{"formula": "Al₂NP", "sg": "P3m1, trigonal", "xc": "DFT-r2SCAN", "lowest zone-centre optic mode frequency (negative when imaginary) [1/cm]": 160.3}